DFT results

Within SOGGA11, InAl4N2As3 in R3m is found to have an energy of formation of -0.4 eV per atom.